| Formula | Symmetry | Case | Theory | Remark | Result |
|---|---|---|---|---|---|
| β-Ga$_2$O$_3$ | - | point defect Fe$_\text{Ga}$, octahedral Ga site, neutral, 5 unpaired electrons, 1e20 defects/cm³, axes b < c < a | PBEsol (partly with r2SCAN force constants) + T-matrix and Boltzmann transport | the same calculation in r2SCAN missed its lab check; leaves out scattering by the defect's spin or reorientation; the change in the bonds probably reaches beyond the atoms calculated | lattice thermal conductivity κ$_{lat}$ in the [100] direction at room temperature 12.6 W/m·K; κ$_{ph}$ (∥ b, T = 300 K) 21.2 W/m·K; lattice thermal conductivity κ$_L$ along c* at room temperature 16.6 W/m·K |
| interstitial C near the interface of SiO$_2$ with the ±c faces of 4H-SiC | - | 0.9 Å into the amorphous SiO2 from interface 2, the C face, (000-1), of 4H-SiC against SiO2, bonded to 2 O + 1 Si at charge +1, bonded to 2 O + 2 Si at charge -2, Fermi level at the VBM of 4H-SiC, against graphite | r2SCAN | one site in one model; includes a wider rearrangement of the stack; the defect moves or rebonds away from this site; not checked against measurements | defect formation energy in charge state +1 2.82 eV |
| CH$_2$-bridged OSG (SiCOH) with CH$_2$ at 25% of the bridging sites (modeled as Si$_{32}$C$_{16}$O$_{48}$H$_{32}$) | - | one HCl molecule | transition-state theory on r2SCAN+rVV10 | not checked against measurements; the glass is a bond-switching model; may hold only below about 10^4 Pa; uncertain by an order of magnitude or more; a real film may be far more permeable; in some cells the top is approximate, as no saddle converged, or what the saddle joins is unconfirmed, or the barrier is only a lower bound for its path, or a lower path may be missing | 5-cell median of log₁₀ permeability at 25 °C in the dilute limit, with permeability in mol·m/(m²·s·Pa) -26.5 |
| gas-phase dissociative ionization e⁻ + MoO2Cl(OiPr) → MoO2Cl⁺ + OiPr + 2 e⁻ | - | - | ωB97M-V//ωB97X-D3(BJ) | not checked against measurements | thermodynamic threshold (T = 0 K) 13.63 eV |
| the 180° domain wall on (31-40) in wurtzite MgSe | - | an IDB* with a kink every 3½ cells, whose step moves those kinks, at +3% biaxial strain across the polar axis | LDA on r2SCAN+rVV10 geometries | not checked against measurements | areal energy density of the domain wall 65.8 mJ/m²; domain-wall migration barrier per unit area 28.7 mJ/m² |
| an 8-layer stack of WS2 in AbA BcB CaC AbA BcB CaC AbA BcB stacking | - | sites lettered from the bottom, anions in capitals | r2SCAN+rVV10 | - | separation of the closest atomic planes of layers 7 and 8 (numbered bottom to top) 3.132 Å |
| the reaction Al(CH3)Cl2* → AlCl2* + CH3* on Al-terminated γ-TiAl(110) | - | - | RPBE//rev-vdW-DF2 | this method puts whole depositions too far uphill | reaction energy for separately adsorbed reactants and products 0.24 eV |
| atomic Cl adsorbed on Al/Sc-terminated Al3Sc(111) precovered with 8.6 Cl per nm² | - | surface cell area 1.16 nm² | rev-vdW-DF2 | - | minimum bond length from adsorbed-species chlorine to surface aluminum 2.28 Å; minimum bond length from adsorbed-species chlorine to surface scandium 2.59 Å |
| aqueous [Ce(C$_2$H$_4$NO$_2$)(OH)(H$_2$O)$_5$]⁺ ion | - | distorted dodecahedral, doublet, ligand bound by 1 amine N and 1 carboxyl O; ligand, in any protonation state: glycinate | B3LYP-D4/C-PCM with no outer waters | - | d(O–H) of the most positively charged hydrogen 0.970 Å; zero-point energy (ZPE) 516.4 kJ/mol; Ce coordination number 8 |
| AlNi$_3$ | Pm$\bar{3}$m, cubic | V_Al–H complex, H coordinated to 5 Ni, one Ni atom shifted from its own site onto the Al sublattice | r2SCAN | run without spin, though r2SCAN would give the crystal moments; rough, from a coarse k-mesh | Ω$_{rel}$ -2.7 Å3 |
| clean W(110) surface | - | reaction [C2H3O2]* + Mo(PhEt)2 → [C2H3O2]Mo(PhEt)* + PhEt (Mo(PhEt)2 = bis(ethylbenzene)molybdenum) at a full inhibitor layer of acetic acid (bound by AcOH → C2H3O2* + ½ H2; 7.4 per nm²), 1.48 nm² surface unit cell, gas-phase pressure of 10 Pa | transition-state theory on optB88-vdW//r2SCAN+rVV10 | not checked against measurements; from a constrained structure, not a true saddle; with estimated vibrations | log10 of the net rate per site in s⁻¹ at 150 °C, ignoring competing reactions -13.7; log10 of the net rate per site in s⁻¹ at 250 °C, ignoring competing reactions -11.6; log10 of the net rate per site in s⁻¹ at 350 °C, ignoring competing reactions -10.2 |
| clean Ru(0001) surface | - | reaction NH3 → NH2* + H*, 1.01 nm² supercell | optB88-vdW//r2SCAN+rVV10 | r2SCAN+rVV10 missed its lab check on barriers | activation barrier from the adsorbed state 1.25 eV; transition-state energy relative to the separated reactants 0.10 eV |
| amorphous In$_2$O$_3$ | - | O atom (neighbours In at 2.17 Å (which has 5 O), In at 2.22 Å (5 O), In at 2.28 Å (4 O), In at 2.32 Å (6 O); 3.64 Å from the defect) at an O vacancy (charge 0; the missing O was bonded to 3 In; nearest metals In at 1.5 Å, In at 1.8 Å, In at 3.0 Å, In at 3.6 Å and In at 3.7 Å) | r2SCAN ΔSCF | not checked against measurements; a learned potential made the glass | ΔE$_B$(O 1s) with respect to the pristine-film O average 0.31 eV |
| a-InGaZnO$_4$ obtained at a quenching rate of 3 K ps⁻¹ | - | O atom (bonded to 2 In, 1 Ga and 1 Zn at 1.88 to 2.22 Å), quenched sample no. 2, free of defects | LAK on r2SCAN geometries | such values missed their lab check; a learned potential made the glass | ¹⁷O QCC (C_Q) 2.56 MHz |
| Mo(100) slab, initially bare, with N surface coverage of 15.2 atoms per square nanometre | - | reaction 1/2 N2(g) → N(surface), 0.79 nm² surface cell | r2SCAN+rVV10 | this method missed its lab check; a rebuilt layer, which a real surface needn't reach; r2SCAN+rVV10's magnetism here may be an artefact | mean ΔE$_{rxn}$ from zero up to this coverage -1.60 eV; average reaction energy from 10.1 per nm² to this coverage -0.52 eV |
| an adlayer of NH2 on Al-terminated θ-CuAl2(001) | - | 1.46 nm² cell | rev-vdW-DF2 | not checked against measurements; the surface itself rearranges; at best metastable in rev-vdW-DF2; lies above a mixture of thinner and denser layers in rev-vdW-DF2; may be far too high, as forms that rebuild the surface were set aside | adsorbate formation energy averaged over the layer, 12.3 nm⁻², with chemical potentials set by NH$_3$(g) and H$_2$(g) -0.74 eV; adsorbate formation energy averaged over the layer, 13.7 nm⁻², with chemical potentials set by NH$_3$(g) and H$_2$(g) -0.63 eV |
| the reaction CH2CH* → C2H2* + H* on Al-terminated Al3Ta(110) | - | - | optB88-vdW//rev-vdW-DF2 | the same calculation in rev-vdW-DF2 missed its lab check | reaction barrier measured from the adsorbed reactant 1.05 eV |
| aqueous conversion of [Zn(NO3)(OH)(H2O)3] (square pyramidal, singlet, ligand bound by 1 O) to [Zn(NO3)(OH)(H2O)4] (octahedral, singlet, ligand bound by 1 O) | - | balanced by liquid water; ligand, in any protonation state: nitrate | ωB97M-V/SMD//B3LYP-D4 with 12 explicit outer waters and a learned potential's vibrations | not checked against measurements; unsure by about 10 kJ/mol | ΔG°(25 °C) 15.0 kJ/mol |
| 4H-SiC | P63mc | vacancy of C next to a vacancy of Si, on the quasi-cubic site of C and the quasi-cubic site of Si, net spin 1 μB at charge -1 and 0 μB at charge -2, in a metastable form at charge -2 | HSE06 | such energies were too low in their lab check | E$_{em}$ for electron capture at q = -1 (vertical, if radiative) 0.43 eV; vertical photoionisation energy for electron release from charge state -2 1.12 eV; vertical PL energy, valence band hole captured by the defect at q = -2 2.02 eV; vertical absorption energy for exciting a valence band electron to the defect at charge -1 2.71 eV |
| polar o-ZrO$_2$ co-doped on the cation sublattice with In (6.25%) and Nb (6.25%) | - | σ = 0, Zr$_{28}$In$_2$Nb$_2$O$_{64}$ SQS (one configuration), homogeneous P reversal through Pbcm, O anions traversing the metal planes | PBEsol | the same calculation in r2SCAN+rVV10 missed its lab check; real films switch at far lower fields | forward intrinsic coercive field (maximum-slope estimate from the switching path) 14.1 MV/cm; E$_c$,int from the path's maximum slope, backward direction 13.7 MV/cm |
| the gas-phase dissociative ionization e⁻ + POF → PO⁺ + F + 2 e⁻ | - | - | ωB97M-V//ωB97X-D3(BJ) | not checked against measurements | thermodynamic threshold (T = 0 K) 13.98 eV |
| amorphous SiO$_2$ with 4.1 OH/nm² | - | reaction [C11H19O2]* + RuO4 → [C11H19O2]O2RuO2* at a full inhibitor layer of 2,2,6,6-tetramethyl-3,5-heptanedione (enol) (bound by Hthd + OH* → C11H19O2* + H2O; 1.4 per nm²), less one molecule per cell,, 1.45 nm² supercell | r2SCAN+rVV10 | an unconfirmed saddle; one patch of a glass that a learned potential made; the slab has a lower form | smaller reactive C-O separation at the transition state 2.01 Å; longer of the two reacting C-O distances at the TS 2.05 Å |
| HfO$_2$ (polar orthorhombic Pca2₁) doped with Pb on 3.12% of the cation sublattice and charge-balanced by vacancies on 1.56% of O sites | - | zero stress, one Hf$_{31}$PbO$_{63}$ SQS supercell, coherent switching path through the t-phase | r2SCAN | the same calculation in r2SCAN+rVV10 missed its lab check; the tetragonal structure is no minimum here, so the path may pass by others; real films switch at far lower fields | forward intrinsic coercive field (maximum-slope estimate from the switching path) 16.3 MV/cm; E$_c$,int from the path's maximum slope, backward direction 10.5 MV/cm |
| dissociation of gaseous CFCl⁺ into CCl and F⁺ | - | - | ωB97M-V//ωB97X-D3(BJ) | not checked against measurements | dissociation energy at 0 K 12.33 eV |